r2SCAN run on triclinic TlY₁₇Ir₆O₃₆ (thallium yttrium iridium oxide) (P1), (001) surface finished: surface energy γ = 1.18 J/m²
HSE06 with spin-orbit coupling where it matters, at 300 K run on tetragonal Cd₂GaN₄P (I4̄) finished: m*_DOS,e (HSE06) = 0.28 m0
r²SCAN+rVV10 run on NaCl-type BiLu, (100) surface finished: surface energy γ = 0.71 J/m²
r²SCAN+rVV10 run on orthorhombic SbScTe₃ (Pnma) finished: formation enthalpy = -0.76 eV atom⁻¹
r²SCAN+rVV10 run on monoclinic Rb₂Al₂Sb₃ (rubidium aluminum antimonide) (C2/m) finished: volume = 33.9 Å3/atom
r²SCAN+rVV10 run on Ni5AsSe2 (I4/mmm) finished: formation enthalpy = -0.26 eV atom⁻¹
r2SCAN run on tetragonal intermetallic Ba₄Ag (P4/nbm) finished: volume = 54.1 Å3/atom
BEEF-vdW, on RPBE's structures run on monoclinic Hf₂Ti₃C₄ (hafnium titanium carbide) (C2/m), (010) surface, slab: large finished: adsorption energy ΔE_Cl calculated with the BEEF-vdW functional = -2.47 eV